Calculated properties

Compound; Symmetry; Case; Method; Theoretical lowest direct band-gap energy E_dir [eV]
TaNb₂VO₁₀; Amm2; (100) plane strained biaxially by +2%, remaining dimensions unchanged; PBEsol; 1.698
GeSi2O6; C222; +3% uniaxial strain along [010]; PBEsol; 4.584
Al₃InP₄; Amm2; uniaxial [100] strain of +2.25%; GW (G₀W₀@PBEsol); 2.155
Pb₅SeTe₄; I4/mmm; -; PW91; 0.482
InGa₅N₆; R3; -; r²SCAN; 1.904
BaAl₂ZrO₆; P4/mmm; external pressure of 10 GPa; PBEsol; 2.127
HfZr₃O₈; P-4m2; (001) plane strained biaxially by +1.5%, remaining dimensions unchanged; HSE06@PBE; 6.032
Sc₂AsPO₈; I-4m2; -; optB88-vdW; 3.823
Ag₃Cu₃N₂; P-4m2; uniaxial [110] strain of +1.5%; r²SCAN; 0.673
zinc-blende SiGe; F-43m; -; GW (G₀W₀@PBE); 2.543
NaLaAsI; P4/mmm; -; GW (G₀W₀@PBE); 0.263
ZrCl₄; P2/c; uniaxial [100] strain of -2.4%; LDA; 3.402
Sn2GeSiO8; P2/m; -3% biaxial strain in the (001) plane; GW (G₀W₀@PBE); 3.879
K₂AgGaF₆; Fm-3m; with the lattice vectors of K₂AgInF₆; SCAN; 2.762
Cs₂LiIrC₆N₆; Fm-3m; (001) plane strained biaxially by +3.6%, remaining dimensions unchanged; HSE06@PBE; 6.853
SnGeSi₂O₈; Pm; (010) plane strained biaxially by +2%, remaining dimensions unchanged; LDA; 2.192